Calculated properties

| Crystal | System | Functional | Remark | Mean length of the Si atom's bonds to the host (in the top atomic layer) [Å] |
|---|---|---|---|---|
| unterminated diamond(001) surface in its 2×1 reconstruction | neutral Si atom on C's site, cell cross-section 1.01 nm² parallel to the surface | r2SCAN+rVV10 | includes a rearrangement of the surface; its electronic state is in doubt | 1.91 |